crystal & symmetry & case & functional & remark & result & experimental value \\
\hline
ordered SnS$_{1.6}$Se$_{0.4}$ & P$\bar{3}$m1 & As$_{S}$ (site 3 of 4), sublattice concentration 1/24 & r2SCAN+D3(BJ) & - & substitution energy 2.20 eV & - \\
(100)-oriented AgIn$_2$PSe$_2$ surface & I$\bar{4}$m2 & t$_{film}$ = 8.4 Å & DFT-PBEsol & - & calculated band gap 0.00 eV & - \\
Pt$_9$InSn$_2$ & P4/mmm & Au$_{Pt}$ (site 3 of 4), sublattice concentration 1/36 & DFT-HSE06 & - & density of states within about 0.4 eV of the Fermi level 0.345 states/eV per atom & - \\
Mg$_5$Ag$_5$Zn$_2$ & C2/m & - & optB88-vdW & - & density of states within about 0.4 eV of the Fermi level 0.284 states/eV per atom & - \\
Pt2Zn3Sn2 & P63/mmc & neutral Zn interstitial, 42-atom cell & DFT-r2SCAN & - & largest shift of a host atom 1.180 Å & - \\
Zr$_2$VCu$_3$ & R$\bar{3}$m & - & DFT-HSE06 & - & formation energy -0.07 eV/atom & - \\
Zr2Ti3NbN6 & P3m1 & Hf substituting for Zr (site 1 of 2), 1 in 8 & r2SCAN+SOC & - & density of states within about 0.4 eV of the Fermi level 0.391 states/eV per atom & - \\
(010)-oriented La$_2$PtGa surface & P2$_1$/m & t$_{film}$ = 13.0 Å & DFT-HSE06 & doubtful: it includes the strain energy of another functional's geometry & surface energy 0.93 J/m2 & - \\
Sc2InGaN4 & R3m & neutral In-on-Ga antisite, 32-atom cell & DFT-PBEsol & - & calculated widest gap near the Fermi level 0.878 eV; calculated gap between filled and empty levels 0.878 eV & - \\
RuRh$_2$Ga$_3$ & P$\bar{3}$m1 & Au$_{Ru}$, 16.7% Au doping & DFT-HSE06 & - & density of states within about 0.4 eV of the Fermi level 0.153 states/eV per atom & - \\
Cu2Sb-type MnAlGe & P4/nmm & (100) surface, 5.8 Å film & DFT-PBEsol & - & surface energy 1.69 J/m2 & - \\
(0001)-oriented palladium surface & R$\bar{3}$m & t$_{film}$ = 6.8 Å & EAM (force field) & - & surface energy 1.21 J/m2 & Pd (fcc, Fm-3m): mean surface energy 2.1 J/m² \\
NaFeO$_6$I & P312 & - & DFT-PBEsol & - & shear modulus (Hill average) 31.43 GPa; Young's modulus (Hill average) 80.53 GPa; elastic constant C11 206.6 GPa; elastic constant C12 95.90 GPa; elastic constant C13 17.95 GPa; elastic constant C33 47.59 GPa & - \\
body-centered tetragonal niobium dioxide & I4$_1$/a & Vac$_{O}^{0}$ (site 4 of 4), periodic cell with 48 atoms & HSE12s & - & calculated widest gap near the Fermi level 0.911 eV; calculated gap between filled and empty levels 0.911 eV & undoped NbO2 (I41/a): band gap 0.88 eV \\
Sr2Bi2O2Te3 & C2/m & (010) surface, 4.2 Å film & HISS+SOC & - & ionization potential 5.38 eV & - \\
HfTi2Si2 & P4/mbm & neutral C interstitial, 30-atom cell & HLE17 & - & density of states within about 0.4 eV of the Fermi level 0.714 states/eV per atom & - \\
(110)-oriented La$_2$IrPd surface & P4/mmm & t$_{film}$ = 7.6 Å & BLYP & doubtful: it includes the strain energy of another functional's geometry & surface energy 0.71 J/m2 & - \\
KFeMo2O8 & P-3m1 & neutral O vacancy (1-fold site), 36-atom cell, from the pure elements & vdW-DF2 & doubtful: it includes the strain energy of another functional's geometry & formation energy 4.06 eV & - \\
NaCdAs & Pnma & - & DFT-HSE06 & - & calculated band gap 0.25 eV & - \\
Ca$_6$Mg$_3$Cu$_{10}$Au$_2$Ga$_9$ & P2 & long dopant–dopant distance & SevenNet-l3i5 (machine-learned potential) & - & interaction energy of the pair (negative for attraction) -0.327 eV & - \\
LaYBC$_2$ & I4mm & Vac$_{La}^{0}$, 25-atom supercell, referenced to the pure elements & r2SCAN+SOC & - & formation energy 3.07 eV & - \\
Pb8S2Te5Se & P2/m & - & DFT-HSE06 & - & formation energy -0.49 eV/atom & - \\
(101)-oriented PdFeOTe surface & P4/nmm & t$_{film}$ = 7.0 Å & BEEF-vdW & - & calculated band gap 0.00 eV & - \\
ZrVAt6 & P-31m & neutral Zr interstitial, 24-atom cell, from the pure elements & DFT-PBEsol & doubtful: it includes the strain energy of another functional's geometry & formation energy 0.89 eV & - \\